First-principles data

Ag$_2$SnS$_2$Se (Cmc2$_1$) by DFT-PBEsol (remark: without LO-TO splitting) => highest optical phonon frequency at Γ 347 cm^-1